Computed values

Calculations on an In atom (bonded to 5 O at 2.07 to 2.20 Å) in amorphous InGaZnO_x (In/Ga/Zn molar ratio 3/1/1) (defect-free, quenched sample 2) with r2SCAN with semicore states (remark: such values missed their lab check, which had only other elements; a learned potential made the glass) yield a C_Q (e²qQ/h) of ¹¹⁵In of 296 MHz. Calculations on CoCp(CO)2 adsorbed on bare amorphous InGaZnO4 (coverage 0.86 per nm², intact) with HSE06-D3//r2SCAN+rVV10 (remark: not checked against measurements; one small patch, and a learned potential made the glass; a bond of the surface opens) yield a binding energy to the surface (negative if bound) of -2.39 eV. Calculations on the reaction O-H* + Hf(NMe2)4 → O-Hf(NMe2)3* + HNMe2 (Hf(NMe2)4 = tetrakis(dimethylamido)hafnium) at a full inhibitor layer of trimethoxy(propyl)silane (bound by Si(nPr)(OMe)3 + H* → SiC5H13O2* + CH4O; 2.8 per nm²), less one molecule per cell, on amorphous SiO2 with 4.1 OH per nm² (1.45 nm² cell, gas at 10 Pa) with transition-state theory on rev-vdW-DF2//r2SCAN+rVV10 (remark: not checked against measurements; one patch of a glass that a learned potential made; the slab has a lower form; with estimated vibrations) yield a common logarithm of the net per-site reaction rate in s⁻¹ at 150 °C, competition from other reactions ignored of 3.3, a common logarithm of the net per-site reaction rate in s⁻¹ at 250 °C, competition from other reactions ignored of 1.8 and a common logarithm of the net per-site reaction rate in s⁻¹ at 350 °C, competition from other reactions ignored of 0.9. With CCSD(T)//ωB97X-D3(BJ), we obtain for the gas-phase dissociative electron attachment e⁻ + GeO2 → GeO + O⁻ (remark: not checked against measurements) a thermochemical threshold at 0 K of 1.58 eV.